Task: estimate the r2SCAN with HSE06 band edges result for N on O's site in Sr6ZrO8 (Fm-3m) (site 24e at 0.21 0 0, in the growth that favours it most) (remark: further charges may be stable).
Answer: formation energy with the Fermi level at midgap 1.76 eV